First-principles data

AgZnGaSe3 (011) surface in C2221 by r2SCAN meta-GGA → surface formation energy 0.4 J/m2
antiperovskite Co3ZnN (310) surface by r2SCAN meta-GGA → surface formation energy 1.9 J/m2
Pb5Sb8S17 in C2/c, (111) surface by r²SCAN+rVV10 → surface formation energy 0.3 J/m2
ordered Mg0.6Hg0.4Se (101) surface in I-4m2 by r2SCAN meta-GGA → surface formation energy 0.4 J/m2
stannite Cu2CdGeSe4 in I-42m, (001) surface by r2SCAN meta-GGA → surface formation energy 0.3 J/m2
Sc3Zr2In3 in Immm, (001) surface by r2SCAN meta-GGA → surface formation energy 1.0 J/m2
SrIn5O8 (111) surface in F-43m by r2SCAN meta-GGA → surface formation energy 0.7 J/m2
K3Ta3O6(BO3)2 (10-11) surface in P-62m by r2SCAN meta-GGA → surface formation energy 1.2 J/m2
Y2Ti2Co15 in R-3m, (01-15) surface by r2SCAN meta-GGA → surface formation energy 2.2 J/m2
ordered AgGaSe0.5S1.5 (11-1) surface in C2 by r2SCAN meta-GGA → surface formation energy 0.4 J/m2
NbAu3 (112) surface in I4/mmm by r²SCAN+rVV10 → surface formation energy 1.6 J/m2
Ba6ZrO8 (111) surface in Fm-3m by r2SCAN meta-GGA → surface formation energy 0.7 J/m2
Ba2W3O10 in C2/m, (100) surface by r²SCAN+rVV10 → surface formation energy 0.9 J/m2
Sc3TlO (111) surface in Pm-3m by r²SCAN+rVV10 → surface formation energy 1.4 J/m2
V2Mn3Al (01-11) surface in P-3m1 by r2SCAN meta-GGA → surface formation energy 2.0 J/m2
Ag2Cu2O3 (100) surface in I41/amd by r2SCAN meta-GGA → surface formation energy 1.0 J/m2